Simulation summary

We ran PBEsol ΔSCF on r2SCAN geometries on a zirconium dopant on a scandium site paired with a nitrogen dopant on an oxygen site in bixbyite Sc$_{2}$O$_{3}$ (charge -2, on the Sc site with 6 O at 2.08 to 2.16 Å, atom: Zr with 5 O at 2.08 to 2.38 Å and 1 N at 2.10 Å, part of the defect) (remark: such values missed their lab check, which had only other elements) and found that its Zr 3d core-level binding energy shift relative to substitutional Zr on the Sc site in charge state +1 is -2.34 eV.
When a Zr atom (bonded to 1 H at 1.88 Å and 8 O at 2.11 to 2.62 Å; bonded to the added H; 4.0 Å into the orthorhombic Hf0.5Zr0.5O2 from the interface) at interstitial H (charge -1; 4.2 Å into the orthorhombic Hf0.5Zr0.5O2 from the interface) in a stack of (100)-oriented orthorhombic Hf$_{0.5}$Zr$_{0.5}$O$_{2}$ on amorphous SiO$_{2}$ is calculated with r2SCAN ΔSCF on HSE06 geometries (remark: atoms' shifts narrowly missed their lab check; one small model of the interface; the alloy is an ordered stand-in), the Zr 3d binding-energy shift relative to the defect-free orthorhombic Hf$_{0.5}$Zr$_{0.5}$O$_{2}$ mean line is -0.42 eV.
We ran HSE06 ΔSCF on a Zr atom (bonded to 6 O at 2.01 to 2.15 Å; bonded to the added O; 3.7 Å into the amorphous ZrO2 from the SiO2/ZrO2 interface nearest the channel's lower face) at interstitial O (charge -2; 3.2 Å into the amorphous ZrO2 from the SiO2/ZrO2 interface nearest the channel's lower face) in a stack of ZrO2/SiO2 on Si(001) (remark: atoms' shifts narrowly missed their lab check; one small model of the interface; includes a wider rearrangement of the stack; a final state kept from drawing electrons into an empty level) and found that its Zr 3d CLS vs. mean BE inside defect-free a-ZrO$_{2}$ is -0.43 eV.
When hydrogen in an interstitial position paired with the zirconium vacancy in zircon-type ZrSiO$_{4}$ (charge -3, atom: Zr with 8 O at 1.98 to 2.44 Å, 3.5 Å from the defect) is calculated with r2SCAN ΔSCF (remark: such values missed their lab check, which had only other elements), the E$_{B}$(Zr 3d) − E$_{B}$(Zr 3d, perfect crystal) is -1.18 eV, the initial-state Zr 3d binding-energy shift with respect to the pristine crystal is -1.25 eV and the ΔE$_{B}$(Zr 3d) due to final-state effects (vs. the pristine host) is 0.07 eV.
We ran r2SCAN ΔSCF on a zirconium dopant on a hafnium site paired with a zirconium dopant on a hafnium site in monoclinic HfO$_{2}$ (charge 0, atom: Zr with 7 O at 2.05 to 2.26 Å, part of the defect) (remark: such values missed their lab check, which had only other elements) and found that its Zr 3d core-level binding energy shift relative to substitutional Zr on the Hf site in charge state 0 is 0.01 eV, its initial-state Zr 3d binding-energy shift with respect to the Zr_Hf defect with charge 0 is 0.00 eV and its Zr 3d XPS shift due to final-state effects (referenced to zirconium substituting for hafnium in the 0 charge state) is 0.01 eV.
When fluorine in an interstitial position paired with a lanthanum dopant on a zirconium site in monoclinic ZrO$_{2}$ (P2$_{1}$/c) (charge -2, atom: Zr with 7 O at 2.01 to 2.32 Å and 1 F at 2.25 Å, 2.3 Å from the defect) is calculated with r2SCAN ΔSCF (remark: such values missed their lab check, which had only other elements), the E$_{B}$(Zr 3d) − E$_{B}$(Zr 3d, perfect crystal) is -0.35 eV, the initial-state Zr 3d binding-energy shift with respect to the pristine crystal is -0.32 eV and the ΔE$_{B}$(Zr 3d) due to final-state effects (vs. the pristine host) is -0.03 eV.
When the zirconium vacancy paired with a tungsten dopant on a hafnium site in HfZrO$_{4}$ (Pc) (polar orthorhombic phase, Hf and Zr in alternate (001) planes, charge 0, atom: Zr with 6 O at 1.98 to 2.30 Å, 3.4 Å from the defect) is calculated with PBEsol ΔSCF on r2SCAN geometries (remark: such values missed their lab check, which had only other elements), the E$_{B}$(Zr 3d) − E$_{B}$(Zr 3d, perfect crystal) is 0.22 eV.
When a Zr atom (bonded to 6 O at 1.98 to 2.21 Å; 4.4 Å from the defect's centre; 4.9 Å into the amorphous Hf0.5Zr0.5O2 from the SiO2/Hf0.5Zr0.5O2 interface nearest the channel's upper face) at interstitial H (charge +1; 4.9 Å into the amorphous Hf0.5Zr0.5O2 from the SiO2/Hf0.5Zr0.5O2 interface nearest the channel's upper face) in a stack of Hf0.5Zr0.5O2/SiO2 on Si(001) is calculated with r2SCAN ΔSCF on HSE06 geometries (remark: atoms' shifts narrowly missed their lab check; one small model of the interface; a final state kept from drawing electrons into an empty level), the Zr 3d CLS vs. mean BE inside defect-free a-Hf$_{0.5}$Zr$_{0.5}$O$_{2}$ is 0.01 eV.